First-principles data

Task: estimate the binary-encounter-Bethe (BEB) theory on Hartree-Fock orbitals with an ωB97M-V threshold result for gaseous SnF(OH)3 (name: fluorotrihydroxotin) (remark: not checked against measurements).
Answer: total cross section for ionization by electron impact at 15 eV 0.232 Å², total cross section for ionization by electron impact at 20 eV 1.62 Å², total cross section for ionization by electron impact at 30 eV 4.48 Å², total cross section for ionization by electron impact at 50 eV 7.35 Å², total cross section for ionization by electron impact at 70 eV 8.43 Å² and total cross section for ionization by electron impact at 100 eV 8.78 Å²